DFT results

[r2SCAN+U+rVV10] harmunite (calcium ferrite), (201)-oriented surface: surface energy per unit area = 1.6 J m⁻²
[r2SCAN+rVV10] rhombohedral ZnGaPS (R3m, rhombohedral), (01-15)-oriented surface (remark: may be polar): surface energy per unit area = 1.1 J m⁻²
[r2SCAN+rVV10] monoclinic Na6GaAs3 (P2_1/c, monoclinic), (010)-oriented surface: surface energy per unit area = 0.5 J m⁻²
[PBEsol] hexagonal LaPd2Ga3 (P6/mmm, hexagonal), (10-10)-oriented surface: surface energy per unit area = 1.2 J m⁻²